Simulation summary

We ran spin-polarised G0W0@HSE06 on calcite-type vanadium borate (start: HSE06) and found that its energy of the lowest unoccupied d state relative to the CBM (G0W0 on HSE06) is 0.00 eV.
When Rb2KFeF6 (Fm-3m) (start: HSE06) is calculated with spin-polarised G0W0@HSE06, the energy of the lowest unoccupied d state relative to the CBM (G0W0 on HSE06) is 0.00 eV.
We ran spin-polarised G0W0@HSE06 on FeZn2O3 (I-4m2) (start: HSE06) and found that its energy of the lowest unoccupied d state relative to the CBM (G0W0 on HSE06) is 3.19 eV.
When VNaF3 (R3c) (start: HSE06) is calculated with spin-polarised G0W0@HSE06, the energy of the lowest unoccupied d state relative to the CBM (G0W0 on HSE06) is 2.43 eV.
We ran spin-polarised G0W0@HSE06 on VCdF4 (P21/c) (start: HSE06) and found that its energy of the lowest unoccupied d state relative to the CBM (G0W0 on HSE06) is 3.98 eV.
When α-manganese dioxide is calculated with spin-polarised G0W0@HSE06, the energy of the lowest unoccupied d state relative to the CBM (G0W0 on HSE06) is 0.00 eV.
When CrKSe2 (R-3m) (start: HSE06) is calculated with spin-polarised G0W0@HSE06, the energy of the lowest unoccupied d state relative to the CBM (G0W0 on HSE06) is 0.00 eV.
We ran spin-polarised G0W0@HSE06 on CrO2H2 (C2/m) (start: HSE06) and found that its energy of the lowest unoccupied d state relative to the CBM (G0W0 on HSE06) is 1.44 eV.
We ran spin-polarised G0W0@HSE06 on CrO2H (R-3m) (start: HSE06) and found that its energy of the lowest unoccupied d state relative to the CBM (G0W0 on HSE06) is 0.00 eV.
We ran spin-polarised G0W0@HSE06 on CrGaF6 (R-3) and found that its energy of the lowest unoccupied d state relative to the CBM (G0W0 on HSE06) is 0.00 eV.
We ran spin-polarised G0W0@HSE06 on vanadium antimonate (VSbO4) (I41md) (start: HSE06) and found that its energy of the lowest unoccupied d state relative to the CBM (G0W0 on HSE06) is 1.09 eV.
When Fe2MnLiO4 (P-1) (start: HSE06) is calculated with spin-polarised G0W0@HSE06, the energy of the lowest unoccupied d state relative to the CBM (G0W0 on HSE06) is 0.00 eV.
When VZnF4 (I41md) (start: HSE06) is calculated with spin-polarised G0W0@HSE06, the energy of the lowest unoccupied d state relative to the CBM (G0W0 on HSE06) is 2.70 eV.
When O3-sodium chromite (start: HSE06) is calculated with spin-polarised G0W0@HSE06, the energy of the lowest unoccupied d state relative to the CBM (G0W0 on HSE06) is 0.00 eV.
When FeMoF6 (R-3) (start: HSE06) is calculated with spin-polarised G0W0@HSE06, the energy of the lowest unoccupied d state relative to the CBM (G0W0 on HSE06) is 0.00 eV.